DFT results

formula  space group  method  E_hull [meV per atom]  E_coh per atom [eV/atom]  D_calc [g/cc]  formation energy with SOC [eV/atom]
Rb4NaPa3Te8  R-3m  r²SCAN+rVV10  22  4.02  5.64  -1.195